{"compound": "AlN (aluminium nitride)", "system": "Ga_{Al}-C_{N} complex, charge -1, atom: Al with 1 C at 1.89 Å and 3 N at 1.91 to 1.92 Å, 1.9 Å from the defect", "method": "r2SCAN ΔSCF", "remark": "such values missed their lab check, which had only other elements", "core-level Al 2p binding-energy shift (relative to the perfect crystal) [eV]": -1.27, "initial-state part of the Al 2p shift (relative to the perfect crystal) [eV]": -1.13, "final-state (screening) part of the Al 2p shift (relative to the perfect crystal) [eV]": -0.14}